Within r2SCAN meta-GGA, Ca2Rh3ZnGa4 (space group P-4m2) is found to have a volume-normalized absorption cross section of a small nanosphere in water (400–700 nm) of 24 μm²/μm³ and a volume-normalized absorption cross section of a small nanosphere in water (700–1350 nm) of 4.0 μm²/μm³. Y2MgFeC (space group P4/mmm) was studied in r2SCAN meta-GGA, where its volume-normalized absorption cross section of a small nanosphere in water (400–700 nm) equals 16 μm²/μm³ and its volume-normalized absorption cross section of a small nanosphere in water (700–1350 nm) equals 8.0 μm²/μm³. Within r2SCAN meta-GGA, Ni5Zn2As (space group I4/mmm) is found to have a volume-normalized absorption cross section of a small nanosphere in water (400–700 nm) of 21 μm²/μm³ and a volume-normalized absorption cross section of a small nanosphere in water (700–1350 nm) of 3.7 μm²/μm³. Within r2SCAN meta-GGA, Sc5Ir4Al (space group P4/mmm) is found to have a volume-normalized absorption cross section of a small nanosphere in water (400–700 nm) of 19 μm²/μm³ and a volume-normalized absorption cross section of a small nanosphere in water (700–1350 nm) of 4.6 μm²/μm³. Sc4GaCBi (space group Cmcm) was studied in r2SCAN meta-GGA, where its volume-normalized absorption cross section of a small nanosphere in water (400–700 nm) equals 14 μm²/μm³ and its volume-normalized absorption cross section of a small nanosphere in water (700–1350 nm) equals 4.6 μm²/μm³. VNiPt (space group Pmmm) was studied in r2SCAN meta-GGA, where its volume-normalized absorption cross section of a small nanosphere in water (400–700 nm) equals 7.4 μm²/μm³ and its volume-normalized absorption cross section of a small nanosphere in water (700–1350 nm) equals 3.1 μm²/μm³. Within r2SCAN meta-GGA, Y2Pd2Bi (space group P4/mbm) is found to have a volume-normalized absorption cross section of a small nanosphere in water (400–700 nm) of 16 μm²/μm³ and a volume-normalized absorption cross section of a small nanosphere in water (700–1350 nm) of 5.2 μm²/μm³. Within r2SCAN meta-GGA, BaMg2Ag2In2 (space group R-3m) is found to have a volume-normalized absorption cross section of a small nanosphere in water (400–700 nm) of 21 μm²/μm³ and a volume-normalized absorption cross section of a small nanosphere in water (700–1350 nm) of 5.9 μm²/μm³. Within r2SCAN meta-GGA, Ce6Mg23Ge (space group Fm-3m) is found to have a volume-normalized absorption cross section of a small nanosphere in water (400–700 nm) of 16 μm²/μm³ and a volume-normalized absorption cross section of a small nanosphere in water (700–1350 nm) of 4.5 μm²/μm³. Within r2SCAN meta-GGA, Y2Cu2Ga3 (space group C2/m) is found to have a volume-normalized absorption cross section of a small nanosphere in water (400–700 nm) of 16 μm²/μm³ and a volume-normalized absorption cross section of a small nanosphere in water (700–1350 nm) of 5.5 μm²/μm³. Within r2SCAN meta-GGA, ZrTaPt4 (space group C2/m) is found to have a volume-normalized absorption cross section of a small nanosphere in water (400–700 nm) of 6.6 μm²/μm³ and a volume-normalized absorption cross section of a small nanosphere in water (700–1350 nm) of 5.8 μm²/μm³. Within r2SCAN meta-GGA, MnCo5Ga2 (space group I4/mmm) is found to have a volume-normalized absorption cross section of a small nanosphere in water (400–700 nm) of 17 μm²/μm³ and a volume-normalized absorption cross section of a small nanosphere in water (700–1350 nm) of 4.8 μm²/μm³.